Calculated properties

## dissociative electron capture by gaseous CoHF2 to give CoF2⁻ and atomic hydrogen
CCSD(T)//ωB97X-D3(BJ) results
remark: not checked against measurements; spin-contaminated
0 K thermochemical threshold energy: -0.58 eV

## dissociative electron capture by gaseous MoOClI to give MoClI⁻ and atomic oxygen
r²SCAN-D4//ωB97X-D3(BJ) results
remark: not checked against measurements
0 K thermochemical threshold energy: 4.16 eV

## gas-phase electron-impact dissociative ionization e + Si(SiH3)F2 → SiF2⁺ + SiH3 + 2e
B2GP-PLYP-D3(BJ)//ωB97X-D3(BJ) results
remark: not checked against measurements
0 K thermochemical threshold energy: 11.87 eV

## gas-phase ion-pair formation e⁻ + Hf(MeCp)2(OMe) → Hf(MeCp)2⁺ + OCH3⁻ + e⁻
ωB97M-V//ωB97X-D3(BJ) results
remark: not checked against measurements
0 K thermochemical threshold energy: 8.72 eV

## process e⁻ + GeH(SiH3) → GeH⁻ + SiH3 (DEA, gas phase)
B2GP-PLYP-D3(BJ)//ωB97X-D3(BJ) results
remark: not checked against measurements
0 K thermochemical threshold energy: 1.34 eV

## the gas-phase dissociative ionization e⁻ + BMeF → BMe⁺ + F + 2 e⁻
ωB97M-V//ωB97X-D3(BJ) results
remark: not checked against measurements
0 K thermochemical threshold energy: 14.67 eV

## gas-phase ion-pair formation e⁻ + Rh(MeCp)(C4H6) → Rh(C4H6)⁺ + MeCp⁻ + e⁻, ligand: butadiene
r²SCAN-D4//ωB97X-D3(BJ) results
remark: not checked against measurements
0 K thermochemical threshold energy: 9.02 eV

## HfF(OH) + F⁺ + 2e⁻ channel in the electron ionization of gas-phase HfF2(OH)
r²SCAN-D4//ωB97X-D3(BJ) results
remark: not checked against measurements
0 K thermochemical threshold energy: 24.48 eV

## SiH2 + I⁻ channel of DEA to gaseous SiH2I
B2GP-PLYP-D3(BJ)//ωB97X-D3(BJ) results
remark: not checked against measurements
0 K thermochemical threshold energy: -0.57 eV

## gas-phase reaction of W(NO) with a free electron to produce W and the NO⁻ anion
B2GP-PLYP-D3(BJ)//ωB97X-D3(BJ) results
remark: not checked against measurements; a ground state's spin is unsure
0 K thermochemical threshold energy: 2.84 eV

## gas-phase dissociative electron attachment e⁻ + Ge(CH2tBu)Cl3 → GeCl3⁻ + CH2tBu
ωB97M-V//ωB97X-D3(BJ) results
remark: not checked against measurements
0 K thermochemical threshold energy: -0.59 eV

## gas-phase ion-pair formation e⁻ + Si(allyl)Me3 → Si(allyl)Me2⁺ + CH3⁻ + e⁻
B2GP-PLYP-D3(BJ)//ωB97X-D3(BJ) results
remark: not checked against measurements
0 K thermochemical threshold energy: 9.74 eV

## gas-phase dissociative ionization e⁻ + Sc(SiMe3)Cl2 → ScCl2 + SiMe3⁺ + 2 e⁻
PBE0-D3(BJ)//ωB97X-D3(BJ) results
remark: not checked against measurements
0 K thermochemical threshold energy: 8.54 eV

## gas-phase ion-pair formation e⁻ + SiMe(OEt)2 → Si(OEt)2⁺ + CH3⁻ + e⁻
CCSD(T)//ωB97X-D3(BJ) results
remark: not checked against measurements
0 K thermochemical threshold energy: 10.01 eV

## gas-phase dissociative ionization e⁻ + Si(NH2)(OMe) → Si(OMe)⁺ + NH2 + 2 e⁻
ωB97M-V//ωB97X-D3(BJ) results
remark: not checked against measurements
0 K thermochemical threshold energy: 10.54 eV

## gas-phase dissociative electron attachment e⁻ + BCl2(OMe) → BCl2⁻ + OCH3
CCSD(T)//ωB97X-D3(BJ) results
remark: not checked against measurements
0 K thermochemical threshold energy: 4.43 eV

## gas-phase dissociative ionization e⁻ + Ga(NMe2)2 → Ga(NMe2) + NMe2⁺ + 2 e⁻
r²SCAN-D4//ωB97X-D3(BJ) results
remark: not checked against measurements; a ground state's spin is unsure; the ion is taken intact, though it has a lower isomer
0 K thermochemical threshold energy: 9.65 eV

## gas-phase dissociative electron attachment e⁻ + Nb(NtBu)H2 → NbH2⁻ + NtBu
CCSD(T)//ωB97X-D3(BJ) results
remark: not checked against measurements; some of this molecule's thresholds have a large triples correction
0 K thermochemical threshold energy: 5.00 eV

## Cl⁻ formation from gaseous NH2Cl by electron-induced ion-pair dissociation, leaving NH2⁺
PBE0-D3(BJ)//ωB97X-D3(BJ) results
remark: not checked against measurements
0 K thermochemical threshold energy: 10.14 eV

## gas-phase dissociative electron attachment e⁻ + MgCp(NHMe) → MgCp + NHMe⁻
PBE0-D3(BJ)//ωB97X-D3(BJ) results
remark: not checked against measurements
0 K thermochemical threshold energy: 2.67 eV

## gas-phase dissociative ionization e⁻ + InH2(SiMe3) → InH(SiMe3)⁺ + H + 2 e⁻
PBE0-D3(BJ)//ωB97X-D3(BJ) results
remark: not checked against measurements
0 K thermochemical threshold energy: 8.50 eV

## gas-phase C2H4⁺ formation via e⁻ + AgCl(C2H4) → AgCl + C2H4⁺ + 2e⁻
CCSD(T)//ωB97X-D3(BJ) results
remark: not checked against measurements
0 K thermochemical threshold energy: 11.64 eV

## dissociative electron capture by gaseous AsOI2 to give AsI2⁻ and atomic oxygen
PBE0-D3(BJ)//ωB97X-D3(BJ) results
remark: not checked against measurements; a ground state's spin is unsure
0 K thermochemical threshold energy: 1.40 eV

## the gas-phase dissociative ionization e⁻ + WF5(SH) → WF4(SH)⁺ + F + 2 e⁻
PBE0-D3(BJ)//ωB97X-D3(BJ) results
remark: not checked against measurements
0 K thermochemical threshold energy: 12.89 eV